compound & space group & system & method & enthalpy of formation [eV/atom] & experimental value \\
\hline
GaHf2SbP2 & P-4m2, #115 & - & r2SCAN+rVV10 & -0.74 & - \\
YZn8Sc15O32 & R-3m & - & DFT-HSE06 & -3.06 & - \\
Sc4Bi2O (scandium bismuth oxide) & I4/mmm, #139 & - & DFT-r2SCAN & -1.36 & - \\
LaBiSb & P4/nmm & - & r2SCAN+rVV10 & -0.82 & - \\
ordered Ba0.5Ca0.5Nb2N4 & P-31m, #162 & - & DFT-r2SCAN & -1.23 & - \\
Hf24Ge7O64C & P-42m, #111 & - & DFT-r2SCAN & -3.26 & - \\
intermetallic Mg7Pd2Ga2 & C2/m, #12 & - & DFT-r2SCAN & -0.32 & - \\
Sn2Ge2O7 & P-1 & - & DFT-r2SCAN & -1.68 & - \\
Ru16Si15Sb & Fm-3m, #225 & - & DFT-r2SCAN & -0.56 & - \\
Sc4S (scandium sulfide) & R-3m, #166 & - & r2SCAN+rVV10 & -0.80 & - \\
Ho6NpO12 (holmium neptunium oxide) & R-3, #148 & - & DFT-r2SCAN & -3.84 & - \\
cubic strontium zirconium trioxide & Pm-3m, #221 & - & r2SCAN+rVV10 & -3.60 & SrZrO3 (Pnma): formation enthalpy = -1767.3 kJ/mol (298 K) \\
Tb18YOs35Si36 (terbium yttrium osmium silicide) & C2, #5 & - & DFT-r2SCAN & -0.77 & - \\
ErBiTe3 & R3m & - & r2SCAN+rVV10 & -0.93 & - \\
titanium(IV) sulfite (Ti(SO3)2) & Pa-3, #205 & spin-restricted & DFT-HSE06 & -1.78 & - \\
In2ZnGeN4 & Pmn2_1, #31 & - & r2SCAN+rVV10 & -0.25 & - \\
BiTa7O19 (bismuth tantalum oxide) & P-6c2, #188 & - & DFT-r2SCAN & -2.95 & - \\
AlTa3C2 MAX phase & - & - & DFT-r2SCAN & -0.65 & - \\
intermetallic LaNi4Cu & P-6m2, #187 & - & DFT-r2SCAN & -0.22 & LaNi4Cu (P6/mmm): formation enthalpy = -143.1 kJ/mol, or -0.2472 eV/atom (298 K) \\
PrPdSb (praseodymium palladium antimonide) & P6_3/mmc, #194 & - & DFT-PBEsol & -1.07 & - \\
KGaTe2 & Fdd2 & - & DFT-r2SCAN & -0.81 & - \\
Cs10SbAsS8Cl4 & Imm2, #44 & - & HSEsol & -1.34 & - \\
CeTi4N6 (cerium titanium nitride) & Cmcm, #63 & - & DFT-r2SCAN & -1.80 & - \\
intermetallic HfMoZn4 & F-43m, #216 & - & DFT-r2SCAN & -0.20 & - \\
Nb2Ti2C3N & R-3m, #166 & - & DFT-r2SCAN & -1.06 & - \\
BeSiO3 & P21 & - & r2SCAN+rVV10 & -2.96 & - \\
YAuTe2 (yttrium gold telluride) & Cm, #8 & - & DFT-r2SCAN & -1.05 & - \\
ordered ZnTe0.2Se0.8 & I-4m2, #119 & - & DFT-r2SCAN & -0.78 & - \\
Hf2ZrB6 & P6/mmm & - & DFT-r2SCAN & -1.07 & - \\
Sr6YCrB6O18 & R-3, #148 & - & DFT-HSE06 & -2.95 & - \\
Rb16CoFe15F48 (rubidium cobalt iron fluoride) & Fmmm, #69 & - & r2SCAN+U & -2.78 & - \\
MnTi3V8O28 (manganese titanium vanadium oxide) & R-3, #148 & - & DFT-r2SCAN & -2.64 & - \\